Simulation summary

At the HSE06 ΔSCF on r2SCAN+rVV10 geometries level, a surface Al atom (bonded to F and 4 O, and to Cl of the adsorbate; 1.8 Å below the adsorbate-free surface's top heavy atom) beside intact adsorbed HCl on amorphous Al2O3 with 7.2 F per nm² (coverage 0.90 per nm²) (remark: its lab check passed, but had no case like this; one small patch, and a learned potential made the glass; the surface is metastable, as it has a lower form; its calibration, in a metal, may not carry over; a bond of the surface opens) shows an Al 2p3/2 core ionization energy (relative to the vacuum level of the surface with no adsorbate, calibrated using one experimental peak) of 81.94 eV.